| Formula | Case | Method | Remark | log10 of the reactive sticking coefficient at 300 °C, neglecting site blocking by the layer |
|---|---|---|---|---|
| reaction Ru(C6H6)(tmm)* → Ru(CH2C(CH)CH2)(C6H6)* + H* on Ru(0001) precovered with 7.5 NH per nm² | 1.59 nm² cell, tmm: trimethylenemethane | harmonic transition-state theory on rev-vdW-DF2 | this method missed its lab check on clean surfaces' barriers; the layer has a lower arrangement that the search missed; any barrier to entering the layer is left out; may be too fast, as any rise to the separated fragments isn't counted | -1.8 |